Computed values

Cl₈Li₃Tl₃V [R-3m, no. 166] by r2SCAN+U+rVV10 → density of states effective mass for electrons 0.38 mₑ, conduction-band effective DOS at 300 K 6e+18 cm^-3, energy offset of the next same-spin conduction band 1.06 eV, energy offset to the CBM of the other spin channel 0.01 eV, hole effective mass m_h* 9.3 mₑ, density-of-states mass m_d* for holes 11 mₑ
Cl₅CsFeRb₂ [I4/mcm, no. 140] by r2SCAN+U+rVV10 → density of states effective mass for electrons 23 mₑ, conduction-band effective DOS at 300 K 2.8e+21 cm^-3, energy offset of the next same-spin conduction band 0.39 eV, density-of-states mass m_d* for holes 19 mₑ, valence-band effective DOS at 300 K 2.1e+21 cm^-3, VB1–VB2 splitting in the spin channel of the VBM 0.73 eV
Br₉Cs₃Mn₂Sn [P-3m1, no. 164] by r2SCAN+U+rVV10 → density of states effective mass for electrons 0.37 mₑ, conduction-band effective DOS at 300 K 5.7e+18 cm^-3, energy offset of the next same-spin conduction band 0.70 eV, hole effective mass m_h* 1.2 mₑ, density-of-states mass m_d* for holes 2.1 mₑ, valence-band effective DOS at 300 K 7.4e+19 cm^-3
SrPtF6 [R-3] by r²SCAN → density of states effective mass for electrons 10 mₑ, conduction-band effective DOS at 300 K 8e+20 cm^-3, energy difference between the first and second conduction bands 0.00 eV, hole effective mass m_h* 9.3 mₑ, density-of-states mass m_d* for holes 19 mₑ, valence-band effective DOS at 300 K 2.1e+21 cm^-3
Hf₁₅O₃₂Si [P1, no. 1] by r²SCAN → density of states effective mass for electrons 3.0 mₑ, conduction-band effective DOS at 300 K 1.3e+20 cm^-3, energy difference between the first and second conduction bands 0.04 eV, hole effective mass m_h* 5.3 mₑ, density-of-states mass m_d* for holes 5.6 mₑ, valence-band effective DOS at 300 K 3.3e+20 cm^-3
C₉H₈N₂S [P4₃, no. 78] by r2SCAN+rVV10 → density of states effective mass for electrons 9.8 mₑ, conduction-band effective DOS at 300 K 7.7e+20 cm^-3, energy difference between the first and second conduction bands 0.00 eV, hole effective mass m_h* 7.5 mₑ, density-of-states mass m_d* for holes 9.4 mₑ, valence-band effective DOS at 300 K 7.2e+20 cm^-3
Br₆Cs₂EuLi [Fm-3m, no. 225] by r2SCAN+rVV10 → density of states effective mass for electrons 6.1 mₑ, conduction-band effective DOS at 300 K 3.8e+20 cm^-3, energy offset of the next same-spin conduction band 0.00 eV, hole effective mass m_h* 2.7 mₑ, density-of-states mass m_d* for holes 5.7 mₑ, valence-band effective DOS at 300 K 3.5e+20 cm^-3
Rb2K2CdSb2 [R-3m] by r2SCAN+rVV10 → density of states effective mass for electrons 0.26 mₑ, conduction-band effective DOS at 300 K 3.3e+18 cm^-3, energy difference between the first and second conduction bands 1.56 eV, hole effective mass m_h* 3.0 mₑ, density-of-states mass m_d* for holes 8.5 mₑ, valence-band effective DOS at 300 K 6.3e+20 cm^-3
C₁₂H₂₀O₂ [P2₁, no. 4] by r2SCAN+rVV10 → density of states effective mass for electrons 6.2 mₑ, conduction-band effective DOS at 300 K 3.9e+20 cm^-3, energy difference between the first and second conduction bands 0.00 eV, hole effective mass m_h* 8.5 mₑ, density-of-states mass m_d* for holes 6.7 mₑ, valence-band effective DOS at 300 K 4.3e+20 cm^-3
K2PtO3 [P63/mcm] by r²SCAN → density of states effective mass for electrons 16 mₑ, conduction-band effective DOS at 300 K 1.6e+21 cm^-3, energy difference between the first and second conduction bands 0.00 eV, hole effective mass m_h* 2.8 mₑ, density-of-states mass m_d* for holes 7.6 mₑ, valence-band effective DOS at 300 K 5.2e+20 cm^-3
Bi₃Cl₂O₄Rb [Amm2, no. 38] by r²SCAN → density of states effective mass for electrons 1.1 mₑ, conduction-band effective DOS at 300 K 2.9e+19 cm^-3, energy difference between the first and second conduction bands 1.01 eV, hole effective mass m_h* 3.5 mₑ, density-of-states mass m_d* for holes 9.7 mₑ, valence-band effective DOS at 300 K 7.6e+20 cm^-3
Cs₃Hf₂P₅S₁₈ [Cc, no. 9] by r2SCAN+rVV10 → density of states effective mass for electrons 5.1 mₑ, conduction-band effective DOS at 300 K 2.9e+20 cm^-3, energy difference between the first and second conduction bands 0.00 eV, hole effective mass m_h* 9.3 mₑ, density-of-states mass m_d* for holes 6.1 mₑ, valence-band effective DOS at 300 K 3.8e+20 cm^-3